Mn$_{4}$O$_{3}$S$_{3}$ (space group R32, rhombohedral), (0001)-plane biaxial strain: +1.5%; DFT-PBE; lattice strain perpendicular to the (0001) planes: -1.086 %
wurtzite AlAs (space group P63mc), +1% biaxial strain in the (0001) plane; DFT-PBE; lattice strain perpendicular to the (0001) planes: -0.430 %
Ga$_{3}$InN$_{3}$Sb (space group P3m1, trigonal), (0001)-plane biaxial strain: -1%; rev-vdW-DF2; lattice strain perpendicular to the (0001) planes: 0.379 %
Ta3C2Si (space group P63/mmc), -1.5% biaxial strain in the (0001) plane; DFT-r2SCAN; lattice strain perpendicular to the (0001) planes: 2.012 %
Ag$_{3}$Sb (space group P$\bar{6}$m2, hexagonal), (0001)-plane biaxial strain: +1%; DFT-PBEsol; lattice strain perpendicular to the (0001) planes: -1.073 %
Li2BiNbO6 (space group R-3), -1% biaxial strain in the (0001) plane; DFT-PBE; lattice strain perpendicular to the (0001) planes: 0.854 %
α-titanium, (0001)-plane biaxial strain: +0.8%; DFT-PBEsol; lattice strain perpendicular to the (0001) planes: -0.691 %
rhombohedral double perovskite TaBiBa$_{2}$O$_{6}$, (0001)-plane biaxial strain: +2%; DFT-PBE; lattice strain perpendicular to the (0001) planes: -1.702 %
GaIn$_{3}$Se$_{3}$S (space group P3m1, trigonal), (0001)-plane biaxial strain: -2.4%; PBE+D3(BJ); lattice strain perpendicular to the (0001) planes: 1.625 %
Ge$_{2}$Y$_{2}$Te$_{5}$ (space group P$\bar{3}$m1, trigonal), (0001)-plane biaxial strain: +1.5%; rVV10; lattice strain perpendicular to the (0001) planes: -1.146 %
NbLiNCl (space group P$\bar{6}$m2, hexagonal), (0001)-plane biaxial strain: +0.8%; PBE+D3(BJ); lattice strain perpendicular to the (0001) planes: -0.171 %
Ga$_{2}$NP (space group P3m1, trigonal), (0001)-plane biaxial strain: -1.5%; DFT-PBEsol; lattice strain perpendicular to the (0001) planes: 0.841 %
NbWS$_{4}$ (space group P$\bar{6}$m2, hexagonal), (0001)-plane biaxial strain: +0.5%; PBE+D3(BJ); lattice strain perpendicular to the (0001) planes: -0.100 %
Ni$_{2}$RuSi$_{6}$ (space group P$\bar{3}$m1, trigonal), (0001)-plane biaxial strain: +2.4%; DFT-PBEsol; lattice strain perpendicular to the (0001) planes: -1.559 %
Mg$_{3}$SeTe$_{2}$ (space group P3m1, trigonal), (0001)-plane biaxial strain: +0.5%; DFT-PBEsol; lattice strain perpendicular to the (0001) planes: -0.421 %
MgCdTe2 (space group R3m), +1.5% biaxial strain in the (0001) plane; DFT-PBEsol; lattice strain perpendicular to the (0001) planes: -1.275 %
Sn$_{2}$TiSe$_{6}$ (space group R$\bar{3}$, rhombohedral), (0001)-plane biaxial strain: -1.5%; PBE+D3(BJ); lattice strain perpendicular to the (0001) planes: 1.956 %
Al$_{4}$AsSb$_{3}$ (space group R3m, rhombohedral), (0001)-plane biaxial strain: +2%; DFT-PBEsol; lattice strain perpendicular to the (0001) planes: -1.090 %
ε-iron, (0001)-plane biaxial strain: +1.5%; DFT-PBEsol; lattice strain perpendicular to the (0001) planes: -0.779 %
Mo$_{3}$WS$_{3}$Se$_{5}$ (space group P3m1, trigonal), (0001)-plane biaxial strain: +1.5%; PBE+D3(BJ); lattice strain perpendicular to the (0001) planes: -0.561 %
MoTaSe$_{4}$ (space group P$\bar{6}$m2, hexagonal), (0001)-plane biaxial strain: -0.75%; PBE+D3(BJ); lattice strain perpendicular to the (0001) planes: 0.238 %
Cd3Zn3S4Se2 (space group P3m1), -3% biaxial strain in the (0001) plane; DFT-PBE; lattice strain perpendicular to the (0001) planes: 2.104 %
Mg$_{3}$Hg$_{2}$S$_{4}$Se (space group R3m, rhombohedral), (0001)-plane biaxial strain: +2%; DFT-PBEsol; lattice strain perpendicular to the (0001) planes: -2.082 %
BiSn$_{5}$Cu$_{3}$Au$_{3}$ (space group P3m1, trigonal), (0001)-plane biaxial strain: +0.8%; DFT-r2SCAN; lattice strain perpendicular to the (0001) planes: -0.548 %
MnNi (space group R$\bar{3}$m, rhombohedral), (0001)-plane biaxial strain: +3%; DFT (LDA); lattice strain perpendicular to the (0001) planes: -1.564 %
NbTa$_{4}$C$_{5}$ (space group R$\bar{3}$m, rhombohedral), (0001)-plane biaxial strain: +2%; DFT (LDA); lattice strain perpendicular to the (0001) planes: -1.474 %
klockmannite copper(II) selenide, (0001)-plane biaxial strain: +3%; DFT-PBEsol; lattice strain perpendicular to the (0001) planes: -1.202 %
LaRbAsCl (space group R3m, rhombohedral), (0001)-plane biaxial strain: +0.5%; DFT-PBEsol; lattice strain perpendicular to the (0001) planes: -0.448 %
K$_{3}$S$_{2}$O (space group P3, trigonal), (0001)-plane biaxial strain: +0.8%; DFT-PBE; lattice strain perpendicular to the (0001) planes: -0.577 %
PbZnSe2 (space group R-3m), -3.6% biaxial strain in the (0001) plane; DFT-PBEsol; lattice strain perpendicular to the (0001) planes: 3.509 %
Mo$_{5}$HfCN$_{5}$ (space group P3m1, trigonal), (0001)-plane biaxial strain: -2.25%; DFT-PBE; lattice strain perpendicular to the (0001) planes: 1.208 %
Sn4Ge7Si (space group P3m1), +1.6% biaxial strain in the (0001) plane; DFT (LDA); lattice strain perpendicular to the (0001) planes: -0.703 %